Simulation summary

Ga3In4Sr (space group No. 123), neutral point defect V_Sr, 32-atom cell by PBEsol => average DOS within approximately ±0.4 eV of the Fermi level 0.344 states/eV per atom
Au2CsP(010) slab (space group No. 63), 7.2 Å film by HSE06 => ionization potential (IP) 3.38 eV
Ni2Pd5(100) slab (space group No. 139), 6.7 Å film by HLE17 => average DOS within approximately ±0.2 eV of the Fermi level 1.041 states/eV per atom, degree of spin polarisation around EF -66.49 %, largest single-site spin moment (m_max) 0.839 μ_B
zinc-blende beryllium selenide, point defect Ru_Be, 1 in 27 by r2SCAN => lattice constant a 5.184 angstrom, ⟨d⟩ from the doped site to its 4 NNs 2.417 angstrom, relative change in mean atomic volume 1.268 %
SrPdMnGe2 (space group I-4m2), neutral Pd vacancy, 25-atom cell by vdW-DF-C09 => average DOS within approximately ±0.4 eV of the Fermi level 0.557 states/eV per atom, degree of spin polarisation around EF 10.58 %, net spin magnetic moment per cell 15.99 μ_B, largest single-site spin moment (m_max) 3.343 μ_B
PdY3Zn2 (space group No. 123), neutral point defect V_Pd, 24-atom cell, from the pure elements by HSE06 (remark: doubtful: it includes the strain energy of another functional's geometry) => formation energy 2.67 eV
AuCaLaSn (space group No. 216), point defect Sb_Sn, 1 in 8 by SCAN+rVV10 (remark: doubtful) => net spin magnetic moment per cell 0.013 μ_B, largest single-site spin moment (m_max) 0.001 μ_B
AsCuOPd (space group No. 129) by r2SCAN => average DOS within approximately ±0.2 eV of the Fermi level 0.531 states/eV per atom
CaNi2O8P2 (space group No. 148), neutral point defect V_Ca, 52-atom cell by HLE17 (remark: doubtful) => net spin magnetic moment per cell 2.019 μ_B, largest single-site spin moment (m_max) 1.645 μ_B
Hf2PtS4Se2 (space group No. 156) by PET-OMat-S+D3(BJ) (machine-learned potential) => enthalpy of formation -1.21 eV per atom
As4MoP4Ta3 (space group No. 8), point defect Pb_Ta (next to 5 As, 3 P and 3 Ta), 1 in 9 by r2SCAN => average DOS within approximately ±0.4 eV of the Fermi level 0.333 states/eV per atom
Ba2Al3 (space group P-1), neutral Al vacancy (site 1 of 2), 30-atom cell, Ba-rich by r2SCAN => formation energy 0.52 eV
GaIn2Zr (space group No. 139) by HSE06 (remark: doubtful: it includes the strain energy of another functional's geometry) => enthalpy of formation -0.40 eV per atom
AsMoP (space group No. 36) by MACE-MPA-0 (machine-learned potential) => G_VRH 91.66 GPa, Young's modulus (Voigt–Reuss–Hill average) 228.9 GPa, VRH Poisson's ratio 0.249, longitudinal sound speed in the polycrystalline material 6.177 km s⁻¹, isotropic aggregate VS 3.572 km s⁻¹, elastic Debye temperature θD 472.9 K
kyanite (Al2O5Si) (space group No. 2), point defect Fe_Si (site 2 of 2), 1 in 4 by HLE16 => net spin magnetic moment per cell 4.002 μ_B, largest single-site spin moment (m_max) 3.525 μ_B
Al3As2InP2(11-20) slab (space group No. 160), 6.0 Å film by rev-vdW-DF2 => electron affinity (EA) 4.89 eV
Cl6RbScTl2 (space group No. 146), point defect Ni_Tl (site 1 of 2), 1 in 6 by BEEF-vdW (remark: doubtful: it includes the strain energy of another functional's geometry) => energy of substitution 2.87 eV
GaLa5Se4 (space group No. 87) by r2SCAN => average DOS within approximately ±0.2 eV of the Fermi level 0.432 states/eV per atom
Cd3Ga2HfO8 (space group Cm), neutral Hf-on-Cd antisite (site 3 of 3), 28-atom cell, from the pure elements by MACE-MPA-0+D3(BJ) (machine-learned potential) => formation energy -4.79 eV
GeIrV6 (space group No. 200), point defect Zn_Ge, 1 in 4 by r2SCAN => lattice constant a 4.746 angstrom, ⟨d⟩ from the doped site to its 12 NNs 2.671 angstrom, relative change in mean atomic volume -0.089 %
Al21Si2P10As9 (space group P1), middle pair by TPSS (remark: doubtful: it includes the strain energy of another functional's geometry) => pair interaction energy (negative = attractive) -0.080 eV
Ir4O7Se (space group No. 148), close pair by PBEsol => average DOS within approximately ±0.4 eV of the Fermi level 0.572 states/eV per atom, pair interaction energy (negative = attractive) -1.467 eV
Nb7Ta (space group No. 139), neutral point defect V_Nb (site 1 of 3), 32-atom cell by GAM => average DOS within approximately ±0.4 eV of the Fermi level 1.412 states/eV per atom
Hf2VZn (space group No. 123), neutral point defect Zn_Hf, 32-atom cell, from the pure elements by HSE06 (remark: doubtful: it includes the strain energy of another functional's geometry) => formation energy -6.29 eV
PtU(11-20) slab (space group No. 166), 4.3 Å film by PBEsol => E_vac − EF 4.02 eV
C2In3La9 (space group No. 164), neutral point defect V_La (14-fold site), 28-atom cell by r²SCAN+SOC => average DOS within approximately ±0.4 eV of the Fermi level 0.761 states/eV per atom
Ti4CrGa3 (space group I4/mmm), (100) surface, 4.3 Å film by HSE06 (remark: doubtful: it includes the strain energy of another functional's geometry) => E_surf 1.92 J/m²
Ag3InZn3(0001) slab (space group No. 176), 7.0 Å film by HSE06 => E_vac − EF 4.41 eV
MnB2 (space group P6/mmm), Al substituting for B, 1 in 16 by PBEsol => average DOS within approximately ±0.4 eV of the Fermi level 0.303 states/eV per atom, degree of spin polarisation around EF 6.03 %, net spin magnetic moment per cell 0.371 μ_B, largest single-site spin moment (m_max) 2.123 μ_B
CoHf6Se2 (space group No. 157) by r2SCAN => average DOS within approximately ±0.4 eV of the Fermi level 0.544 states/eV per atom
AgAuSc(110) slab (space group No. 123), 5.0 Å film by r²SCAN+SOC => average DOS within approximately ±0.2 eV of the Fermi level 0.821 states/eV per atom
AgSc6Te2(10-10) slab (space group No. 189), 6.7 Å film by r²SCAN+rVV10 => E_surf 1.12 J/m²